Crystal  Symmetry  Case  Method  Phonon thermal conductivity [W/m·K]  Lattice thermal conductivity without isotope scattering [W/m·K]  Phonon thermal conductivity κph in grains of size 100 nm [W/m·K]  Lattice thermal diffusivity αL [mm²/s]  Isochoric heat capacity Cv [MJ/(m³ K)]  Anharmonic linewidth/frequency (heat-capacity-weighted, %)
FeGa2S4  I-42m, #121  at 600 K  r²SCAN  7.4  7.4  4.2  3.9  1.91  1.7